DFT results

Calculations on H₃PO₄-assisted hydrolysis of the Si–O bond in the SiO₂ cluster model SiF₃-OSi(OH)F₂ in aqueous solution (3 additional explicit water molecules, 1 M etchant, associative mechanism) with PBE0-D3(BJ)/SMD//B3LYP-D4 (remark: this method missed its lab check; no saddle was found, so a constrained structure stands in for it) yield a free energy of the Si–O bond-forming transition state TS1 relative to the isolated reactants at 25 °C of 13.7 kJ/mol.